First-principles data

Task: estimate the r2SCAN+rVV10 result for the 121Sb Mössbauer spectrum of RbNaZn2Sb2 (P-3m1).
Answer: δ(Sb) relative to InSb 1.34 mm/s, Sb quadrupole coupling constant 5.05 mm/s, electric field gradient (EFG) V$_{zz}$ at antimony nuclei -11.5 ×10²¹ V/m² and antimony electric field gradient (EFG) asymmetry parameter 0.00